Q: What does DFT-r2SCAN give for a freestanding 3.04-nm-thick (110)-oriented thin film of NiAl (Pm-3m, No. 221) (15-atomic-layer slab, ordered O adsorption on the top side at a coverage of 8.6 × 10¹⁴ atoms/cm², conduction along [1-10] at 300 K) (remark: not checked against measurements)?
A: The Sharvin conductance per width GSh/W at a Fermi-level offset of -0.2 eV is 21.8 G₀/nm, the Sharvin conductance per width GSh/W at a Fermi-level offset of -0.1 eV is 22.9 G₀/nm, the Sharvin conductance per width GSh/W at a Fermi-level offset of +0.1 eV is 23.5 G₀/nm and the Sharvin conductance per width GSh/W at a Fermi-level offset of +0.2 eV is 24.3 G₀/nm.

Q: What does optB88-vdW//rev-vdW-DF2 give for the dissociation of adsorbed CH3CH(CH3)CH3 into adsorbed CH3CH(CH2)CH3 and H on the Al/Co-terminated CoAl(110) surface (remark: not checked against measurements)?
A: The ΔE_rxn (species adsorbed separately) is 0.00 eV.

Q: What does LAK on r2SCAN geometries give for ZnO (P63mc) with Zr on 1.39% of the Zn sites (5.9×10²⁰ cm⁻³) (periodic array of neutral dopants, at the undoped r2SCAN lattice, no spin-orbit coupling) (remark: the same calculation in HSE06 missed its lab check)?
A: The theoretical bandgap shift upon doping, measured between the host-like band edges is -0.006 eV.

Q: What does transition-state theory on rev-vdW-DF2//r2SCAN+rVV10 give for 3-hexyne adsorbed on a-HfO2 slab with 6.7 surface OH per nm² (1.19 nm² supercell, gas pressure 10 Pa) (remark: not checked against measurements; one patch of a glass that a learned potential made)?
A: The log10 of the equilibrium fractional coverage of the molecular (non-dissociated) precursor state at 250 °C, ignoring its reactions is -6.1.

Task: estimate the a collision-limit estimate on ωB97M-V//PBE0-D3(BJ) result for the gas-phase reaction TiCl4(NH2Me) → TiCl4 + MeNH2 (remark: not checked against measurements).
Answer: log₁₀ of the upper-bound high-pressure-limit rate coefficient in s⁻¹ at 200 °C 9.2, log₁₀ of the upper-bound high-pressure-limit rate coefficient in s⁻¹ at 300 °C 10.7 and log₁₀ of the upper-bound high-pressure-limit rate coefficient in s⁻¹ at 400 °C 11.8

Task: estimate the HSE06 on r2SCAN geometries result for a Zn atom (neighbours O at 1.97, 2.01, 2.02 and 2.03 Å; H at 1.74 Å; nearest metal Zn at 2.86 Å; 1.74 Å from the defect) at interstitial H (charge 0; as H on metal; nearest metals Zn at 1.7 Å, Zn at 1.8 Å, Zn at 2.5 Å, Zn at 2.8 Å and Zn at 2.8 Å) in amorphous In-Zn oxide (In:Zn = 1:3) (remark: a learned potential made the glass; the structure isn't a minimum in HSE06; the isotropic part lacks core polarization; this form is never the stable one in HSE06).
Answer: isotropic HFCC of ⁶⁷Zn -53.3 MHz, smallest-magnitude ⁶⁷Zn A-tensor principal component -36.9 MHz, principal ⁶⁷Zn hyperfine coupling constant of intermediate magnitude -54.7 MHz and ⁶⁷Zn hyperfine coupling Azz (largest-magnitude principal value) -68.4 MHz

Q: What does r2SCAN+rVV10 give for polar orthorhombic ZrO2 (space group 29) with cation-site In at 6.25% and compensating O vacancies on 1.56% of the O sublattice (0 GPa, Zr30In2O63 quasirandom supercell, single configuration, single domain, 1-axis on the long axis, 3-axis on the polarization vector as defined from cubic fluorite) (remark: not checked against measurements)?
A: The piezoelectric tensor element e33 is -1.36 C m⁻², the piezoelectric tensor element e31 is -1.42 C m⁻², the piezoelectric tensor element e32 is -1.61 C m⁻², the piezoelectric tensor element e15 is -0.15 C m⁻² and the piezoelectric tensor element e24 is 0.70 C m⁻².

Task: estimate the harmonic transition-state theory on RPBE//rev-vdW-DF2 result for breakdown of RhH(PF3)4 already adsorbed on Al/Rh-terminated RhAl(110) into RhH(PF3)3* and PF3* (remark: the reactant is unbound in this method, so this means little).
Answer: log₁₀ of the forward rate constant kf (s⁻¹) at 200 °C 0.6, log₁₀ of the forward rate constant kf (s⁻¹) at 300 °C 2.8 and log₁₀ of the forward rate constant kf (s⁻¹) at 400 °C 4.3